Calculated properties

Task: estimate the PBEsol result for Si4Ge3Sn (space group Pm) (-2% biaxial strain in the (001) plane).
Answer: computed band gap Eg 0.00 eV

Task: estimate the PBE result for β-molybdenum digermanide ((001) in-plane biaxial strain of -1%).
Answer: computed band gap Eg 0.00 eV
Measurements on unstrained MoGe2 (phase not stated) find a band gap of 0 eV (metallic, no gap).

Task: estimate the PBE result for B2AsSb (space group P3m1) (-2.4% biaxial strain in the (0001) plane, other dimensions held).
Answer: computed band gap Eg 0.55 eV

Q: What does HSE06@PBE give for ordered Mg0.5Cd0.5S (space group P3m1) (uniaxial [1-100] strain of -1%)?
A: The computed band gap Eg is 2.81 eV.